First-principles data

GaAl₄N₅ in No. 160 by DFT (PBEsol) -> lowest Γ-point phonon frequency excluding acoustic modes (imaginary reported as negative) 109.2 cm-1, average electronic part of the relative permittivity 4.861, isotropic average of the lattice thermal conductivity tensor at 300 K 125.1 W/(m K), lattice thermal conductivity κ_⊥ (normal to c) at 300 K 158.6 W/(m K), lattice thermal conductivity (κ_xx + κ_yy + κ_zz)/3 at 300 K with one isotope per element 129.3 W/(m K), long-wavelength refractive index n_∞ averaged over polarisation directions 2.205
Mn₂SnO₄ in No. 65 by hybrid DFT (HSE06) -> electron effective mass 0.35 m0
NbNi2Mg in P4/mmm by vdW-DF-cx -> mean atomic volume 14.7 Å³/atom
V₂Pd₅Rh in No. 139 by SevenNet-l3i5 (machine-learned potential) (remark: without LO-TO splitting) -> highest phonon wavenumber at q = 0 (without LO–TO splitting) 251 cm-1
BaCaAu2 in P4/mmm by DFT (PBEsol) -> mean atomic volume 26.3 Å³/atom
TaZn2Si in P4/mmm by PET-OMat-S (machine-learned potential) -> mean atomic volume 15.0 Å³/atom
kesterite Cu₂CdGeSe₄ by vdW-DF-C09 -> E_form -0.21 eV/atom
MgZnIn4O8 in R3m by r2SCAN+D3(BJ)-ATM -> E_form -1.97 eV/atom